Calculated properties

At the PBEsol level, Zn₆Hg₂S₆TeSe (space group Imm2, orthorhombic) (+1.6% (001) biaxial strain) shows a hole effective mass (harmonic mean over directions) of 0.230 m_0, an energy difference ΔE with respect to the unstrained lattice of 2.319 meV per atom and an average of the two in-plane principal stresses (tension taken as positive) of 1.101 GPa. According to M11-L, ScHI₂ (space group R3m, rhombohedral) has a hole effective mass (harmonic mean over directions) of 1.273 m_0. At the v2-sregTM level, InAl₃PSb₃ (space group R3m, rhombohedral) shows a hole effective mass (harmonic mean over directions) of 0.199 m_0. At the rVV10 level, Ta₂Se₅ (space group Pmmn, orthorhombic) shows a hole effective mass (harmonic mean over directions) of 0.743 m_0.